Calculations on NH₂NH adsorbed on the Ru(0001) surface with 1.9 preadsorbed Cp ligands per nm² (surface cell area 1.59 nm²) with optB88-vdW//rev-vdW-DF2 (remark: the same calculation in rev-vdW-DF2 missed its lab check on clean surfaces) yield a formation energy (against NH3(g) and H2(g)) of 0.41 eV.
With rev-vdW-DF2, we obtain for CHC adsorbed on Rh(111) precovered with 3.0 I per nm² (1.01 nm² cell) (remark: this method missed its lab check on clean surfaces) a formation energy (against CH4(g) and H2(g)) of 2.57 eV and a change in adsorption energy from the clean surface (positive if weaker) of 0.13 eV.
With rev-vdW-DF2, we obtain for MoN on the (111) surface of molybdenum (remark: this method missed its lab check) a formation energy (against Mo(s), NH3(g) and H2(g)) of -0.21 eV.
Calculations on F occupying the oxygen site in underdense a-InGaZnO₄ (ρ = 5.24 g cm⁻³) (O site, d(O–Ga) = 1.82, 1.89 Å and d(O–Zn) = 2.03 Å in the pristine structure, EF = E_CBM, chemical potentials from ½F₂ and ½O₂) with DD-PBE0 (remark: a learned potential made the glass; not checked against measurements; one site in one model) yield a formation energy (charge +1) of -0.20 eV.
Calculations on BH2 adsorbed on Ir(211) with r2SCAN+rVV10//rev-vdW-DF2 (remark: the same calculation in rev-vdW-DF2 missed its lab check; some starts fell apart, so it may be short-lived) yield a formation energy (against BH3(g) and H2(g)) of -2.79 eV.